At the optB88-vdW//rev-vdW-DF2 level, the reaction 2 RhH(PF3)4(g) + 9 Al(CH3)3(g) + 7/2 H2(g) → Rh2Al9(s) + 8 PF3(g) + 18 CH3(g) + 9 CH4(g) (remark: this method missed its lab check, putting depositions too far uphill) shows an electronic contribution to the reaction energy of 24.94 eV, a thermodynamic driving force as ΔG of reaction at 200 °C, each gas at 1 bar of 11.18 eV, a thermodynamic driving force as ΔG of reaction at 300 °C, each gas at 1 bar of 8.58 eV and a thermodynamic driving force as ΔG of reaction at 400 °C, each gas at 1 bar of 6.05 eV. According to transition-state theory on PBEsol with r2SCAN+rVV10's prefactor, a single Cu adatom at a densely packed step edge of W(110) (remark: the same calculation in r2SCAN+rVV10 missed its lab check on barriers) has a single-path rate of terrace migration by hopping at 25 °C of 6.5e+06 s⁻¹, a single-path rate of terrace migration by hopping at 100 °C of 7.5e+07 s⁻¹, a single-path rate of terrace migration by hopping at 250 °C of 1.2e+09 s⁻¹ and a single-path rate of terrace migration by hopping at 400 °C of 5.6e+09 s⁻¹. At the rev-vdW-DF2 level, the elementary step cyclo[C(C(CH)(CH2))CCHC(CH3)CHCH]* + O* -> cyclo[C(C(CH)(CH2))CCHC(CH2)CHCH]* + OH* on the Ru(10-15) surface (remark: this method missed its lab check) shows an activation barrier from reactants adsorbed at infinite separation of 1.66 eV. According to CCSD(T)//PBE0-D3(BJ), the gas-phase reaction SiMe(NMe2)3 → SiMe(NMe2)2 + NMe2 (remark: not checked against measurements) has a DH_298 (bond dissociation enthalpy) of 411.8 kJ mol⁻¹. At the r2SCAN+rVV10 level, an unsupported (211) nanosheet comprising 2 cationic layers of antipolar Pbca-Hf0.5Zr0.5O2 (indexed on a 10.0 × 5.2 × 5.1 Å cell, Hf and Zr in alternate planes, bare) (remark: not checked against measurements; it may have no barrier to the lower form; only metastable) shows an effective coordination number CN_eff for cation plane 1, starting from the termination with the higher vacuum level of 5.6 and an effective coordination number CN_eff for cation plane 2, starting from the termination with the higher vacuum level of 5.7. According to r2SCAN + Boltzmann transport with a constant mean free path, NaAg2 (Fd-3m, No. 227) (r2SCAN structure) (remark: not checked against measurements) has an orbital MR (B ⊥ I, Bλ = 100 T nm, three-axis average) of 1.2 %, an orbital MR (B ⊥ I, Bλ = 1000 T nm, three-axis average) of 36 %, a longitudinal orbital magnetoresistance Δρ/ρ at Bℓ = 100 T nm, averaged over three axes of 0.41 % and a longitudinal orbital magnetoresistance Δρ/ρ at Bℓ = 1000 T nm, averaged over three axes of 22 %. At the hybrid DFT (HSE06) level, Be on Al's site next to a vacancy of Al in wurtzite AlN (P63mc) (net spin 1 μB at charge +1 and 0 μB at charge 0, in a metastable form at charge +1) (remark: the same atoms are lower as another defect; may be a broken-symmetry spin state; the spin is unsure; from an extrapolated curve; such barriers missed their lab check, and real ones can be far lower) shows a classical hole capture barrier at charge 0 from the configuration coordinate diagram of 0.07 eV and a Marcus barrier for hole capture in charge state 0 of 0.05 eV. At the ωB97M-V//ωB97X-D3(BJ) level, the gas-phase dissociation ZnMe(dmp) → Zn(dmp) + CH3 (dmp: 3-dimethylaminopropyl) (remark: not checked against measurements) shows a bond dissociation energy (BDE) at 0 K of 3.22 eV.